r²SCAN gives Ti₂CAs in P6₃/mmc, No. 194 a bare intraband plasma frequency ħω_p of 4.11 eV, a lowest of the three principal unscreened plasma energies of 3.78 eV, a lowest plasmon energy of 20.04 eV, a total solar absorptance of an opaque surface of 48 %, a T_lum (film thickness 10 nm) of 29 % and a width of the hyperbolic frequency range of 0.00 eV.
r²SCAN gives Ag₄Zn₇Ga in P3̄m1, No. 164 a bare intraband plasma frequency ħω_p of 7.81 eV, a lowest of the three principal unscreened plasma energies of 7.60 eV, a lowest plasmon energy of 10.23 eV, a −ε′/ε″ (633 nm) of 1.6, a total solar absorptance of an opaque surface of 15 % and a T_lum (film thickness 10 nm) of 19 %.
r²SCAN gives SmRe₂ in P6₃/mmc, No. 194 a bare intraband plasma frequency ħω_p of 3.73 eV, a lowest of the three principal unscreened plasma energies of 3.66 eV, a lowest plasmon energy of 16.60 eV, a −ε′/ε″ (633 nm) of 0.19, a total solar absorptance of an opaque surface of 35 % and a T_lum (film thickness 10 nm) of 16 %.
r²SCAN predicts that Mg₅PdAu₂In₂ in P4/mbm, No. 127 has a bare intraband plasma frequency ħω_p of 5.88 eV, a lowest plasmon energy of 9.98 eV, a −ε′/ε″ (633 nm) of 1.7, a total solar absorptance of an opaque surface of 17 %, a T_lum (film thickness 10 nm) of 23 % and a width of the hyperbolic frequency range of 0.00 eV.
r²SCAN gives Ag₃Au₁₂Al in P4/mmm, No. 123 a bare intraband plasma frequency ħω_p of 7.26 eV, a lowest of the three principal unscreened plasma energies of 6.90 eV, a −ε′/ε″ (633 nm) of 3.9, a total solar absorptance of an opaque surface of 20 %, a T_lum (film thickness 10 nm) of 56 % and a width of the hyperbolic frequency range of 0.00 eV.
r²SCAN gives IrInGa₂ in Cmcm, No. 63 a bare intraband plasma frequency ħω_p of 4.55 eV, a lowest of the three principal unscreened plasma energies of 3.14 eV, a lowest plasmon energy of 14.87 eV, a total solar absorptance of an opaque surface of 43 %, a T_lum (film thickness 10 nm) of 25 % and a width of the hyperbolic frequency range of 0.00 eV.
r²SCAN gives Hf3SnCN in P-3m1 a bare intraband plasma frequency ħω_p of 3.61 eV, a lowest of the three principal unscreened plasma energies of 2.15 eV, a lowest plasmon energy of 18.37 eV, a −ε′/ε″ (633 nm) of 0.11, a total solar absorptance of an opaque surface of 42 % and a T_lum (film thickness 10 nm) of 21 %.
r²SCAN gives Ti3Ta2NbC6 in C2/m a bare intraband plasma frequency ħω_p of 5.90 eV, a lowest of the three principal unscreened plasma energies of 5.64 eV, a lowest plasmon energy of 11.51 eV, a total solar absorptance of an opaque surface of 47 %, a T_lum (film thickness 10 nm) of 45 % and a width of the hyperbolic frequency range of 0.00 eV.
r²SCAN predicts that YNiAl2 in Cmmm has a bare intraband plasma frequency ħω_p of 5.14 eV, a lowest of the three principal unscreened plasma energies of 2.83 eV, a lowest plasmon energy of 14.32 eV, a −ε′/ε″ (633 nm) of 0.36, a total solar absorptance of an opaque surface of 40 % and a T_lum (film thickness 10 nm) of 39 %.
r²SCAN gives ZrNb₂V₉ in R3̄m, No. 166 a bare intraband plasma frequency ħω_p of 2.20 eV, a lowest of the three principal unscreened plasma energies of 1.76 eV, a lowest plasmon energy of 9.80 eV, a total solar absorptance of an opaque surface of 37 %, a T_lum (film thickness 10 nm) of 14 % and a width of the hyperbolic frequency range of 0.00 eV.
r²SCAN predicts that CaSc₅Ga₆ in C2/m, No. 12 has a bare intraband plasma frequency ħω_p of 3.36 eV, a lowest of the three principal unscreened plasma energies of 3.24 eV, a lowest plasmon energy of 14.02 eV, a total solar absorptance of an opaque surface of 44 %, a T_lum (film thickness 10 nm) of 19 % and a width of the hyperbolic frequency range of 0.00 eV.
r²SCAN gives ZrRh6Al5 in Cmmm a bare intraband plasma frequency ħω_p of 3.71 eV, a lowest of the three principal unscreened plasma energies of 2.87 eV, a lowest plasmon energy of 19.48 eV, a total solar absorptance of an opaque surface of 49 %, a T_lum (film thickness 10 nm) of 30 % and a width of the hyperbolic frequency range of 0.00 eV.
r²SCAN gives ScNi₂Zn₂ in C2/m, No. 12 a bare intraband plasma frequency ħω_p of 4.25 eV, a lowest of the three principal unscreened plasma energies of 3.97 eV, a lowest plasmon energy of 13.76 eV, a −ε′/ε″ (633 nm) of 0.09, a total solar absorptance of an opaque surface of 41 % and a T_lum (film thickness 10 nm) of 25 %.
r²SCAN gives Mg2Cu3 in Cmce a bare intraband plasma frequency ħω_p of 6.82 eV, a lowest of the three principal unscreened plasma energies of 5.80 eV, a lowest plasmon energy of 11.05 eV, a −ε′/ε″ (633 nm) of 2.4, a total solar absorptance of an opaque surface of 19 % and a T_lum (film thickness 10 nm) of 39 %.
r²SCAN predicts that VCoRuRh in Pmmm, No. 47 has a bare intraband plasma frequency ħω_p of 4.84 eV, a lowest of the three principal unscreened plasma energies of 3.77 eV, a lowest plasmon energy of 9.64 eV, a −ε′/ε″ (633 nm) of 0.21, a total solar absorptance of an opaque surface of 29 % and a T_lum (film thickness 10 nm) of 7 %.
r²SCAN gives Rh2MnIn in Fm-3m a bare intraband plasma frequency ħω_p of 3.64 eV, a lowest plasmon energy of 13.03 eV, a total solar absorptance of an opaque surface of 43 %, a T_lum (film thickness 10 nm) of 25 % and an average imaginary part of the interband relative permittivity (800–2500 nm) of 36.
r²SCAN predicts that CaAu₃Al₃ in P2₁/m, No. 11 has a bare intraband plasma frequency ħω_p of 4.21 eV, a lowest of the three principal unscreened plasma energies of 3.68 eV, a lowest plasmon energy of 12.57 eV, a −ε′/ε″ (633 nm) of 0.81, a total solar absorptance of an opaque surface of 31 % and a T_lum (film thickness 10 nm) of 30 %.
r²SCAN predicts that SrRh2Ge2 in I4/mmm has a bare intraband plasma frequency ħω_p of 4.06 eV, a lowest of the three principal unscreened plasma energies of 3.54 eV, a lowest plasmon energy of 13.58 eV, a total solar absorptance of an opaque surface of 49 %, a T_lum (film thickness 10 nm) of 32 % and a width of the hyperbolic frequency range of 0.00 eV.
r²SCAN predicts that Ca4Zn in P-421c has a bare intraband plasma frequency ħω_p of 3.16 eV, a lowest plasmon energy of 4.23 eV, a width Δ(ħω) of the transparency band above the plasmon of 0.00 eV, a −ε′/ε″ (633 nm) of 1.8, a total solar absorptance of an opaque surface of 25 % and a T_lum (film thickness 10 nm) of 58 %.
r²SCAN predicts that Hf₂ZnIn in I4/mmm, No. 139 has a bare intraband plasma frequency ħω_p of 4.60 eV, a lowest of the three principal unscreened plasma energies of 3.54 eV, a lowest plasmon energy of 14.09 eV, a −ε′/ε″ (633 nm) of 0.00, a total solar absorptance of an opaque surface of 44 % and a T_lum (film thickness 10 nm) of 31 %.
r2SCAN+rVV10 predicts that GeTaSe₄ in C2/m, No. 12 has a bare intraband plasma frequency ħω_p of 3.00 eV, a lowest of the three principal unscreened plasma energies of 1.27 eV, a lowest plasmon energy of 19.79 eV, a total solar absorptance of an opaque surface of 59 %, a T_lum (film thickness 10 nm) of 45 % and a width of the hyperbolic frequency range of 0.10 eV.
r²SCAN gives Ba₂Zn₃ in Immm, No. 71 a bare intraband plasma frequency ħω_p of 3.32 eV, a lowest of the three principal unscreened plasma energies of 2.30 eV, a lowest plasmon energy of 9.24 eV, a −ε′/ε″ (633 nm) of 0.58, a total solar absorptance of an opaque surface of 42 % and a T_lum (film thickness 10 nm) of 41 %.
r²SCAN predicts that La₂Ni₃IrGa₄ in P4̄m2, No. 115 has a bare intraband plasma frequency ħω_p of 3.96 eV, a lowest of the three principal unscreened plasma energies of 2.73 eV, a lowest plasmon energy of 13.56 eV, a −ε′/ε″ (633 nm) of 0.14, a total solar absorptance of an opaque surface of 38 % and a T_lum (film thickness 10 nm) of 25 %.
r²SCAN gives ZrCuAgIn in F-43m a bare intraband plasma frequency ħω_p of 5.00 eV, a lowest plasmon energy of 13.03 eV, a threshold photon energy ħω_ib for interband absorption of 0.46 eV, a total solar absorptance of an opaque surface of 51 %, a T_lum (film thickness 10 nm) of 34 % and an average imaginary part of the interband relative permittivity (800–2500 nm) of 11.